DFT results

Q: What does DD-r2SCANH give for MnMgTeO<sub>6</sub> (space group #149) (remark: not the ground state)?
A: The calculated VBM–CBM gap is 4.34 eV.

Task: estimate the HSE06 result for Nb<sub>2</sub>ScLuSi<sub>2</sub> (space group #51).
Answer: calculated VBM–CBM gap 0.00 eV

Task: estimate the PBEsol result for Al<sub>2</sub>AuSrGe (space group #107) (on the lattice of SrAuIn2Ge).
Answer: calculated VBM–CBM gap 0.00 eV

Task: estimate the HSE12 result for Hg<sub>3</sub>SSe<sub>2</sub> (space group #156) (on the lattice of Cd3SSe2).
Answer: calculated VBM–CBM gap 0.24 eV